Simulation summary

formula & system & functional & remark & difference of the Hf 4f binding energy from that of gaseous HfF4 (the solid's counted from the Fermi level, and the gas's from the vacuum level) [eV] \\
\hline
metal-insulator-metal stack of monoclinic (010) HfO2 with (001) TiN electrodes & Hf atom (bonded to 1 H at 1.95 Å, 5 O at 2.01 to 2.50 Å and 1 N at 2.52 Å; bonded to the added H; 2.6 Å into the monoclinic HfO2(010) from the electrode's outer plane) at H on O's site (1.8 Å into the monoclinic HfO2(010) from the electrode's outer plane) in a stack & LAK ΔSCF on r²SCAN geometries & atoms' shifts narrowly missed their lab check; one small model of the interface; the stack has a lower, rebuilt form; a final state screened by an electron from the metal, up to 1 eV under the poorly screened one; the oxide's binding energies are probably too high & -7.97 \\